First-principles data

When the step SiN(CH3)2* + H* → HN(CH3)2* + Si* on Si-terminated HfSi(210) with axes ordered b < c < a is calculated with rev-vdW-DF2 (remark: not checked against measurements), the reaction energy (each species adsorbed separately) is -0.08 eV.

We ran rev-vdW-DF2//r2SCAN+rVV10 on the reaction N-SiH2(NEt2)* + NH2 → N-SiH2(NH2)* + NEt2 (ligand's substitution by a radical; following N-H* + SiH2(NEt2)2 → N-SiH2(NEt2)* + HNEt2; the grafted Si is bonded to one NH of the surface) on β-phase Si3N4(0001) with surface group densities of 6.0 nm⁻² (NH2) and 6.0 nm⁻² (NH) (1.50 nm² cell) (remark: not checked against measurements; the surface has already gained unpaired spins) and found that its adsorption energy before reaction (negative if bound) is -0.63 eV.

When La on In's site in zinc-blende InAs (F-43m) (neutral) is calculated with PBEsol (remark: from a small supercell, whose images affect the defect strongly), the distance from La to As (the 4 nearest As) is 2.86 Å.

We ran r2SCAN+rVV10 on an F atom (bonded to Al of the surface; one of 2 alike) of reacted MoF6 (split into F4Mo (on Al) and 2 × F (on Al)) on bare Al(111) surface (coverage 0.91 per nm²) (remark: other products may be lower) and found that its bond length F-Al (to the surface) is 1.68 Å and its height above the adsorbate-free surface's top heavy atom is 2.0 Å.

When the reaction NiCp2(g) + 3 SiH2I2(g) → NiSi2(s) + CpH(g) + 5/2 C2H4(g) + SiI2(g) + 2 I2(g) is calculated with ωB97M-V with measured sublimation enthalpies and rev-vdW-DF2's formation energy of the solid (remark: this method missed its lab check), the reaction enthalpy at 298 K is 2.17 eV.

We ran r2SCAN on HSE06 geometries on H in an interstitial position neighboring N replacing O in ferroelectric orthorhombic hafnium oxide (charge -1, spin 1/2, on the O site with 3 Hf at a mean 2.10 Å, about C1 symmetry, nucleus: O with 1 H at 2.00 Å and 4 Hf at 2.12 to 2.24 Å, 2.21 Å from the atom with the most spin) (remark: this charge is never the stable one; the electron may be partly the host's own; the sign means little, as η is near 1) and found that its quadrupole coupling eQVzz/h of ¹⁷O is 1.09 MHz.

When diffusion of the pair of substitutional Cu and a vacancy on Al sites along the Σ11 (113)[1-10] symmetric tilt grain boundary in L12 Al3Sc is calculated with PBEsol (remark: not checked against measurements), the segregation energy from the same defect in bulk Al3Sc (negative if bound) is 0.11 eV.

We ran r2SCAN on an In atom (neighbours O at 2.08, 2.13, 2.20, 2.46 and 2.57 Å; H at 1.75 Å; nearest metal Ga at 3.02 Å; 1.75 Å from the defect) at an O vacancy holding two H (charge +2; as one H on metal and a hydroxyl; the missing O was bonded to 2 In and 1 Zn; nearest metals In at 1.8 Å, Zn at 2.5 Å, Zn at 2.7 Å, In at 2.8 Å and Zn at 3.2 Å) in amorphous In-Ga-Zn oxide (In:Ga:Zn = 2:1:2) (remark: not checked against measurements; a learned potential made the glass; the structure isn't a minimum in HSE06; includes a lasting rearrangement of the glass; without the cell's charged background, about 0.2 eV higher per unit of positive charge; with the core hole its sign may differ) and found that its initial-state In 1s binding-energy shift (relative to its element's mean in the defect-free film) is 0.48 eV and its initial-state In 1s binding-energy shift (relative to the same atom without the defect) is 0.34 eV.

We ran LAK ΔSCF on r2SCAN geometries on an O atom (bonded to 3 Al at 1.73 to 1.82 Å; 2.8 Å from the defect's centre; 3.3 Å into the amorphous Al2O3 from the electrode's outer plane) at N on O's site (1.2 Å outside the electrode's outer plane) in a stack of W(110)–amorphous Al2O3–W(110) junction with O added at an areal density of 6.2 nm⁻² (remark: atoms' shifts narrowly missed their lab check; one small model of the interface; the stack has a lower, rebuilt form; the oxide's binding energies are probably too high) and found that its core-level O 1s binding energy (from the Fermi level, calibrated to one measured line) is 531.93 eV.

We ran PBE0-D3(BJ)/SMD//B3LYP-D4 with 12 explicit outer waters on the ionization equilibrium [Fe(CH2N5)(H2O)5]⁺ ⇌ H⁺ + [Fe(CH2N5)(OH)(H2O)4] in aqueous media (ligand, in any protonation state: 5-aminotetrazolate) (remark: the same calculation in ωB97M-V/SMD missed its lab check; the method's mean absolute error on like measurements is 2.2 log units) and found that its pKa at 25 °C is 7.5.

When an O atom (bonded to 1 In and 2 Zn; 3.43 Å from the defect) at interstitial H (charge -1; as a hydroxyl; nearest metals Zn at 2.5 Å, Zn at 2.7 Å, In at 2.7 Å, In at 3.0 Å and In at 3.0 Å) in In-Zn-O in the amorphous phase (In:Zn at. ratio 2:1) is calculated with LAK on r2SCAN geometries (remark: such values missed their lab check; a learned potential made the glass; the structure isn't a minimum in HSE06; it may ionize in a larger cell; metals trap two of the electrons, and in HSE06 such forms are almost never as stable as charge +1; includes a lasting rearrangement of the glass), the quadrupole coupling C_Q of ¹⁷O is -1.68 MHz.

We ran r2SCAN+rVV10 on one Ne atom in TiSi2O6 in the amorphous state (at one cell's bottleneck, in a ring of 3 Ti, 4 Si and 7 O atoms, centred 2.04 Å from the nearest atom of the undisturbed glass, closest contact Ne to O 2.32 Å, at the transition state) (remark: a learned potential made the glass) and found that its Bader charge of Ne is -0.03 e, its largest displacement of an atom of the glass is 0.32 Å and its strain energy of the glass is 0.16 eV.

When the aqueous oxidation of the Si-Si bond of SiH(OH)-SiH2 in the ring SiH(OH)(SiH2)5 (a cluster model of amorphous silicon) by HO2⁻ (3 further explicit waters, etchant at 1 mol/L, multistep oxidation) is calculated with PBE0-D3(BJ)/SMD//B3LYP-D4 (remark: this method missed its lab check; the change with temperature is unreliable), the log10 of the Eyring rate per bond in s⁻¹ (80 °C, 1 mol/L of etchant) is 6.7.

We ran HSE06 on Co at a substitutional site in diamond (carbon) (net spin 0 μB at charge +1 and 1 μB at charge 0) and found that its mass-weighted displacement ΔQ between the charge states (+1/0) is 0.97 amu^½ Å and its largest displacement of an atom between the charge states (+1/0) is 0.10 Å.

When one impact of a neutral 15 eV Ar atom on uncovered MgO(100) substrate (incident along the normal, aimed at a point 0.1 Å from the middle of the widest gap between the top atoms, on a line that passes 1.40 Å from O at the top and 1.45 Å from Mg at the top, slab at 0 K, depths below the host's highest atom, negative above it) is calculated with r2SCAN molecular dynamics (remark: one trajectory, not a mean), the depth of the projectile (at 74 fs) is -0.80 Å, the depth of the projectile (at 107 fs) is -1.45 Å, the depth of the projectile (at 125 fs) is -2.16 Å, the depth of the projectile (at 138.7 fs) is -2.82 Å, the depth of the projectile (at 151.8 fs) is -3.47 Å and the depth of the projectile (at 164.9 fs) is -4.11 Å.

We ran HSE06 on Zr replacing Al neighboring Zr replacing Al in α-alumina (R-3c) (charge -1, spin 1/2, about Ci symmetry, nucleus: Al with 6 O at 1.85 to 2.00 Å, 2.91 Å from the atom with the most spin, mean of 2 alike) and found that its quadrupole coupling eQVzz/h of ²⁷Al is 2.66 MHz, its field-gradient asymmetry η is 0.25, its net spin on the atom (in its Voronoi cell) is 0.003 electrons, its net s spin on the atom (in its PAW sphere) is 0.001 electrons and its net d spin on the atom (in its PAW sphere) is 0.001 electrons.

We ran DD-r2SCAN on a Si-site vacancy neighboring Mg replacing Si in 4H-silicon carbide (on the quasi-cubic site of Si and the quasi-cubic site of Si, net spin 0 μB at charge 0 and 1 μB at charge -1, in a metastable form at charge -1) (remark: the same atoms are lower as another defect; the spin is unsure; may be a broken-symmetry spin state; such values missed their lab check) and found that its emission width at 0 K (electron capture at charge 0) is 0.36 eV and its emission width at 0 K (hole capture at charge -1) is 0.42 eV.

When Al0.75Sc0.25N:Si,C (rock salt, Si cation fraction 8.33%, C anion fraction 8.33%) (stress-free, one quasi-random Al32Sc12Si4C4N44 cell) is calculated with HSE06 on r2SCAN+rVV10 geometries (remark: the same calculation in r2SCAN+rVV10 missed its lab check), the energy relative to the wurtzite phase is 261.6 meV per formula unit.

We ran HSE06 on interstitial As in GaAl3P4 (P-43m) (an ordered alloy) and found that its distance from the As atom to its nearest neighbour, Ga (charge +1) is 2.31 Å and its distance from the As atom to its nearest neighbour, P (charge -1) is 2.31 Å.

We ran ωB97M-V/SMD//B3LYP-D4 on the reaction of the OH⁻ anion with AlCl2(H2O)–SbH2 (model compound for AlSb) that cleaves the Al–Sb linkage in water (3 further explicit waters, etchant at 1 mol/L, hydrolysis) (remark: this method missed its lab check; the metal has fewer neighbors than in many solids, so may react far more easily than its film; the metal may hold too few waters; ωB97M-V's barriers on metals are below measured ones) and found that its Gibbs energy barrier at 25 °C (largest rise from the reactants or any minimum reached first) is 21.3 kJ/mol and its log10 of the Eyring rate per bond in s⁻¹ (25 °C, 1 mol/L of etchant) is 9.1.

We ran r2SCAN on a Zn atom (bonded to 4 O; 3.89 Å from the defect) at an O vacancy holding one H (charge -1; as H on metal; the missing O was bonded to 2 In and 2 Zn; nearest metals In at 1.7 Å, Zn at 1.9 Å, In at 2.1 Å, Zn at 2.4 Å and Ga at 3.4 Å) in amorphous InGaZnO4 generated with a cooling rate of 3 K/ps (remark: such values missed their lab check; a learned potential made the glass; it may ionize in a larger cell; metals trap two of the electrons, and in HSE06 such forms are almost never as stable as charge +1) and found that its quadrupole coupling C_Q of ⁶⁷Zn is 12.4 MHz and its field-gradient asymmetry η is 0.40.

When the reaction Al(CH3)2Cl* → Al(CH3)2* + Cl* on Al/Ir-terminated IrAl(110) precovered with 15.6 Ir per nm² (1.02 nm² cell) is calculated with harmonic transition-state theory on r2SCAN+rVV10//rev-vdW-DF2 (remark: the same calculation in rev-vdW-DF2 missed its lab check on clean surfaces' barriers; the barrier may be far too high, as the path may not begin at the reactant's lowest pose; may be too fast, as any rise to the separated fragments isn't counted), the log10 of the reaction probability per collision from the gas (300 °C) is 0.0.

When the reaction AlH3(N(CH3)3)* → AlH2(N(CH3)3)* + H* on Al-terminated RuAl(100) precovered with 2.5 Me-amd per nm² (1.61 nm² cell, Me-amd: N,N'-dimethylacetamidinate) is calculated with RPBE//rev-vdW-DF2 (remark: the clean surface's cell may differ in width), the energy of the transition state less that on the clean surface, both relative to the gas is 1.39 eV.

We ran r2SCAN on Be on Al's site at the As core of the perfect 60° dislocation in AlAs (F-43m) (Burgers vector 1/2⟨110⟩, line along ⟨110⟩, glide plane (111), core structure: glide set, with a 5/7 ring and a single period, one defect per 16.1 Å of line) and found that its distance from Be to its nearest atom (in the bulk, charge -1) is 2.31 Å and its Löwdin charge of Be (in the bulk, charge -1) is 1.38 e.